First-principles data

According to CHGNet 0.3.0 (machine-learned potential), Co₄CdMgO₈ (F4̄3m) (-1.5% biaxial strain in the (110) plane) has a cell volume per atom of 10 Å³ per atom. According to Stillinger-Weber (force field), a sheet of WS2 (+1% biaxial strain in its plane) has an energy difference ΔE with respect to the unstrained lattice of 2.689 meV/atom and an avg. in-plane σ_2D (tension > 0) of 1.492 N/m.